Calculations on the reaction Si-H* + ZrCl4 → Si-ZrCl3* + HCl (ligand exchange on a hydrogen-ended surface) on Si0.5Ge0.5(100)(2×1)-H with all dimer atoms singly H-terminated (1.22 nm² supercell) with r2SCAN+rVV10 (remark: one random arrangement of the alloy) yield a d_Zr-Si (new bond, final state) of 2.67 Å.